First-principles data

Compound  Case  Method  Remark  Result
Ga dangling bond with As, As, O back bonds plus an extra S, near the interface of Al$_2$O$_3$ and cation-terminated In$_{0.5}$Ga$_{0.5}$As(001)  0.4 Å into the In$_{0.5}$Ga$_{0.5}$As from interface 1, its upper cation-terminated (001) face against Al$_2$O$_3$  HISS  one site in one model; the site was built around H, so may be tight; a lower structure may be missing; the passivant also bonds to other atoms; not checked against measurements  passivation reaction energy (negative if exothermic) exchanging atoms with orthorhombic S8 (Fermi level at mid-gap of In0.5Ga0.5As) -0.66 eV; passivation reaction energy (negative if exothermic) from H2S, releasing H2 (Fermi level at mid-gap of In0.5Ga0.5As) -0.16 eV
defect complex of an oxygen vacancy and an added sulfur atom near the a-SiO$_2$/a-InGaZnO$_4$ heterointerface (model 2)  1.3 Å deep in a-InGaZnO$_4$, measured from interface 2  hybrid DFT (HSE06)  one site in one model; a lower structure may be missing; the passivant doesn't stay bonded at the defect; an unsure charge correction; its depth differs with its charge; not checked against measurements  passivation reaction energy (negative if exothermic) exchanging atoms with orthorhombic S8 (Fermi level at mid-gap of amorphous InGaZnO4) -1.88 eV; passivation reaction energy (negative if exothermic) from H2S, releasing H2 (Fermi level at mid-gap of amorphous InGaZnO4) -1.46 eV